When Cr2Se2Te (R3m) (same cell size and shape as V2Se2Te) is calculated with rev-vdW-DF2, the density of states within about 0.2 eV of the Fermi level is 0.308 states/eV per atom, the spin polarisation near the Fermi level is 65.85 % and the largest spin moment on one atom is 2.974 μB. When HgCdSTe (R3m) is calculated with Stillinger-Weber (force field), the elastic constant C44 is 19.69 GPa. We ran MACE-MPA-0 (machine-learned potential) on KNaVF6 (F-43m) (-2% biaxial strain in the (001) plane) and found that its volume is 16.4 Å³/atom. When GeHfCSn (P3m1) is calculated with DFT-r2SCAN, the density of states within about 0.2 eV of the Fermi level is 0.469 states/eV per atom. When Mg2SSe (P3m1) is calculated with DFT-PBEsol, the density is 2.731 g/cm³, the mean distance to the nearest neighbour is 2.478 Å, the lattice constant a is 4.119 Å, the lattice constant c is 6.606 Å and the mean distance from the Mg site to its 4 nearest neighbours is 2.509 Å. When BaNi2As2 (C2/m) (+1.6% isotropic strain within the (001) plane) is calculated with PET-OMat-S (machine-learned potential), the volume is 20.7 Å³/atom. We ran DFT-PBEsol on zinc-blende SiGe (F-43m) and found that its volume is 21.8 Å³/atom. We ran rSCAN on Ta2ReMoP4 (P3m1) and found that its computed band gap is 0.00 eV. We ran DFT-PBE on Ba3ZrTi2O9 (Pmm2) (remark: doubtful) and found that its hole mass (harmonic mean over directions) is 1.374 m_e. When RuNbCN (P-6m2) is calculated with PET-OMAD-S (machine-learned potential), the elastic constant C44 is 37.61 GPa, the Poisson's ratio (Hill average) is 0.407, the longitudinal speed of sound in a polycrystal is 6.537 km/s, the transverse speed of sound in a polycrystal is 2.590 km/s and the elastic Debye temperature is 383.7 K. We ran DFT (LDA) on cubic ZrO2 (remark: without LO-TO splitting) and found that its highest zone-center phonon frequency is 587 cm-1. When ZrO2 (monoclinic, P21/c) is measured, the highest zone-centre phonon is 757 cm⁻¹ (highest Raman-active mode, Raman spectroscopy). We ran PET-OMat-S (machine-learned potential) on CaMg2Bi2 (P-3m1) and found that its lowest optical phonon at the zone centre (negative if imaginary) is 52.29 cm⁻¹.